Simulation summary

[optB88-vdW] iridium rhodium silicide Ir5RhSi4 [C2/m], (001) biaxial strain, ε = +2.4%: average DOS within approximately ±0.2 eV of the Fermi level = 0.236 states/eV per atom
[DFT (PBEsol)] Hf4ON [Cmmm]: average DOS within approximately ±0.2 eV of the Fermi level = 0.392 states/eV per atom, directionally averaged bare plasma frequency = 3.823 eV, mean ρ_0 × λ over crystal directions = 16.40 10⁻¹⁶ Ω m²
[HSE06 hybrid DFT] GaAl3N2Sb2 [P3m1]: average DOS within approximately ±0.2 eV of the Fermi level = 0.174 states/eV per atom
[OFR2] GaGe5 [P-6m2]: average DOS within approximately ±0.2 eV of the Fermi level = 0.458 states/eV per atom
[r2SCAN meta-GGA] Rh2LaSi2N [I4/mmm], biaxially strained by +4.5% in the (100) plane, cell otherwise fixed: average DOS within approximately ±0.2 eV of the Fermi level = 0.375 states/eV per atom, ΔE vs. the undeformed cell = 74.90 meV atom⁻¹, avg. in-plane stress (+ = tension) = 15.13 GPa
[r2SCAN meta-GGA] delafossite CoPtO2, shear strain of +4.5% between the [1-100] and [11-20] directions: average DOS within approximately ±0.2 eV of the Fermi level = 0.117 states/eV per atom, directionally averaged bare plasma frequency = 4.830 eV, mean ρ_0 × λ over crystal directions = 21.41 10⁻¹⁶ Ω m², ΔE vs. the undeformed cell = 6.948 meV atom⁻¹, shear stress component = 4.989 GPa
[DFT (PBEsol)] ScCo2In [Fm-3m]: average DOS within approximately ±0.2 eV of the Fermi level = 0.417 states/eV per atom, mean Fermi speed = 2.866 10⁵ m/s, Hill shear modulus = 82.59 GPa, VRH-averaged elastic modulus E = 209.4 GPa, C11 = 239.7 GPa, C12 = 105.9 GPa
[DFT-LDA] L12 Ir3Zr [Pm-3m]: average DOS within approximately ±0.2 eV of the Fermi level = 0.676 states/eV per atom, mean Fermi speed = 5.325 10⁵ m/s